Simulation summary

- CsGaCl3 [Pm-3m], started as P1: DFT-LDA atomic volume 25.3 Å^3/atom
- ZrTeClI [R3m]: r2SCAN+rVV10+SOC atomic volume 30.5 Å^3/atom
- IrCo2NiAl4 [R-3m]: DFT-LDA theoretical bandgap energy 0.00 eV
- Au5Ag4Bi [P3m1]: r2SCAN+SOC (remark: doubtful: it includes the strain energy of another functional's geometry) ΔE_f 0.14 eV atom⁻¹
- Zr3Co4Ge4 [Immm]: vdW-DF3-opt1 average DOS within approximately ±0.4 eV of the Fermi level 0.752 states/eV per atom
- Au4Pb [I4/m]: PET-OMAD-S (machine-learned potential) ΔE_f 0.02 eV atom⁻¹
- Ir2Co8NiRh [C2]: PET-OMat-S (machine-learned potential) atomic volume 11.9 Å^3/atom
- Ru4FeGa5 [P4/mmm]: PET-OMat-S (machine-learned potential) modulus of rigidity (Hill average) 65.62 GPa, Young's modulus (Voigt–Reuss–Hill average) 173.6 GPa, C11 222.0 GPa, C12 112.5 GPa, C13 140.2 GPa, C33 248.7 GPa
- ordered Mg0.2Zn0.8Se0.8Te0.2 [R3m]: MACE-MPA-0+D3(BJ) (machine-learned potential) (remark: without LO-TO splitting) top zone-centre optical mode 332 1/cm
- ordered Sr0.5Ca0.5S0.5Se0.5 [R3m]: MACE-MPA-0 (machine-learned potential) modulus of rigidity (Hill average) 31.97 GPa, Young's modulus (Voigt–Reuss–Hill average) 78.60 GPa, C11 89.28 GPa, C12 26.73 GPa, C13 30.23 GPa, C33 82.53 GPa
- Ti2FeIr2PdAl2 [P-4m2]: GGA-PBEsol incompressibility 217 GPa
- YScRh2Te2 [P-4m2]: PET-OMat-S (machine-learned potential) lowest zone-center optical phonon frequency (negative if imaginary) 107.2 1/cm
- BaNaAlF6 [P312], at 1.5 GPa: PBEsol+D3(BJ) theoretical lowest direct band-gap energy E_dir 6.842 eV
- chromium monocarbide [Cmcm], using the CrB cell parameters: PBEsol+DMFT largest long-lived d-shell local moment in the paramagnetic state 0.346 μ_B, maximum instantaneous local moment of a d shell 1.903 μ_B, m*/m_band 1.341
- Hg5ZnS4Te2 [P3m1]: PET-MAD-S 1.6+D3(BJ) (machine-learned potential) incompressibility 52 GPa
- Ta3SBr7 [Cm], uniaxially strained by -3% along [010]: rev-vdW-DF2 theoretical bandgap energy 0.70 eV
- HfTa2Zn3 [P4/mmm]: PET-OMat-S (machine-learned potential) atomic volume 16.8 Å^3/atom
- Mg2LaTaO6 [R3]: GGA-PBEsol elastic Debye temperature θ_D 455.5 K
- RbGaAsH [P63mc], using the RbAlAsH cell parameters: r²SCAN incompressibility 35 GPa
- CrHfF6 [I4/mmm], FM ordering: r²SCAN (remark: doubtful) theoretical bandgap energy 0.91 eV
- Mg3RuPd2InPb2 [Amm2]: HSE atomic volume 19.3 Å^3/atom
- Cs3NbO4 [I-42m]: GGA-PBEsol elastic Debye temperature θ_D 144.7 K
- Ti2Co4ZnAl [P4/mmm]: r²SCAN ΔE_f -0.36 eV atom⁻¹
- Ag2TiN2 [P-3m1]: GAM average DOS within approximately ±0.2 eV of the Fermi level 0.254 states/eV per atom, modulus of rigidity (Hill average) 33.20 GPa, Young's modulus (Voigt–Reuss–Hill average) 90.24 GPa, C11 232.6 GPa, C12 73.22 GPa, C13 52.92 GPa
- Gd2O3 [P-4m2]: HSE total magnetic moment per atom 2.80 μ_B/atom
- Sn2CdS3 [I4/mmm], I4mm configuration: OFR2 average DOS within approximately ±0.4 eV of the Fermi level 0.072 states/eV per atom
- W6Cu7 [R-3m]: r²SCAN average DOS within approximately ±0.4 eV of the Fermi level 0.666 states/eV per atom
- Cd4HgZnTe6 [P3m1], +2% uniaxial strain along [0001]: GLLB-SC theoretical bandgap energy 0.64 eV
- Pt5Cu [P4/mmm]: GGA-PBEsol incompressibility 266 GPa
- In2Se3S2 [Cm]: PBEsol+D3 (remark: doubtful: it includes the strain energy of another functional's geometry) ΔE_f -0.38 eV atom⁻¹
- B3AlSb3As [Pmm2]: GGA-PBEsol ΔE_f 0.29 eV atom⁻¹
- Ca2Rh3Pt [R-3m], at 5 GPa: MS2 average DOS within approximately ±0.2 eV of the Fermi level 0.688 states/eV per atom